First-principles data

crystal; system; method; remark; E_th (thermochemical, 0 K) [eV]
gas-phase reaction e + Ti(OH) → Ti⁺ + OH + 2e; -; ωB97M-V//ωB97X-D3(BJ); "not checked against measurements; unsure, as CCSD(T) disagrees; a ground state's spin is unsure"; 10.97
MnF2⁺ + F + 2e⁻ channel in electron ionization of gaseous MnF3; -; PBE0-D3(BJ)//ωB97X-D3(BJ); not checked against measurements; 14.17
the gas-phase dissociative ionization e⁻ + HNO3 → NO2 + OH⁺ + 2 e⁻; parent molecule: nitric acid; B2GP-PLYP-D3(BJ)//ωB97X-D3(BJ); this method's mean absolute error is over its lab check's limit; 14.84
gas-phase dissociative electron attachment e⁻ + BCl(OEt) → B(OEt) + Cl⁻; -; B2GP-PLYP-D3(BJ)//ωB97X-D3(BJ); not checked against measurements; -0.33
OsOCl2⁺ + Cl + 2e⁻ channel in electron ionization of gaseous OsOCl3; -; PBE0-D3(BJ)//ωB97X-D3(BJ); not checked against measurements; 11.75
gas-phase DEA reaction SeH(NCO) + e⁻ → Se(NCO)⁻ + H; -; ωB97M-V//ωB97X-D3(BJ); not checked against measurements; 0.40
gas-phase ion-pair formation e⁻ + ZrCl2(NEtMe) → ZrCl2⁻ + NEtMe⁺ (rearranged) + e⁻; -; PBE0-D3(BJ)//ωB97X-D3(BJ); not checked against measurements; 8.01
the gas-phase dissociative ionization e⁻ + InCl2(NiPr2) → InCl(NiPr2)⁺ + Cl + 2 e⁻; -; ωB97M-V//ωB97X-D3(BJ); not checked against measurements; 10.49